1. cubic Y2O3 (Ia-3), Sn on Y's site, charge -2, spin 1/2, on the Y site with 6 O at a mean 2.28 Å, about C3 symmetry, nucleus: Y with 6 O at 2.21 to 2.36 Å, 3.56 Å from the atom with the most spin, mean of 3 alike: PBEsol on HSE06 geometries (remark: this charge is never the stable one; the isotropic part lacks core polarization) isotropic HFCC of ⁸⁹Y -6.49 MHz, axial component b of the ⁸⁹Y hyperfine tensor (where A∥ = a + 2b) -1.59 MHz
2. ordered Hf0.5Zr0.5O2 (Pc, no. 7), Sc_Hf–Y_Hf center, polar orthorhombic phase, Hf and Zr in alternate (001) planes, charge -1, spin 1/2, about C1 symmetry, nucleus: Y with 7 O at 2.16 to 2.43 Å, part of the defect, 2.43 Å from the atom with the most spin: DD-PBE0 on HSE06 geometries (remark: this charge is never the stable one; the isotropic part lacks core polarization) isotropic HFCC of ⁸⁹Y -3.25 MHz, axial component b of the ⁸⁹Y hyperfine tensor (where A∥ = a + 2b) -1.95 MHz